Computed values

LaGaSc2O6 (R3, #146), lattice parameters set to LaGaAl2O6 values by PBE -> G_H 84.40 GPa, Young's modulus (Voigt–Reuss–Hill average) 228.8 GPa, elastic constant C11 417.8 GPa, elastic constant C12 248.3 GPa, elastic constant C13 194.3 GPa